DFT results

| Crystal | Case | Functional | Remark | ²H quadrupole coupling constant C_Q [MHz] | EFG asymmetry parameter η |
|---|---|---|---|---|---|
| a-InGaZnO₄ (low density, 5.24 g/cc) | H atom (neighbours In at 1.80 Å (which has 4 O), Zn at 2.17 Å (4 O); nearest O at 2.65 and 2.98 Å) at an O vacancy holding one H (charge +1; as H on metal; the missing O was bonded to 2 In and 2 Zn; nearest metals In at 2.2 Å, Zn at 2.3 Å, Zn at 3.2 Å, In at 3.3 Å and Ga at 3.5 Å) | r2SCAN | such values missed their lab check, which had only other elements; a learned potential made the glass; includes a lasting rearrangement of the glass | 0.044 | 0.25 |